{"formula": "InGaPSb", "sg": "P4mm", "case": "on the lattice of InGaAsSb", "xc": "AM05", "density of states within about 0.2 eV of the Fermi level [states/eV per atom]": 0.384, "mean Fermi velocity [10⁵ m/s]": 7.637}
{"formula": "Mo3Ag", "sg": "Cmmm", "xc": "DFT-r2SCAN", "lowest optical phonon at the zone centre (negative if imaginary) [cm⁻¹]": 31.27}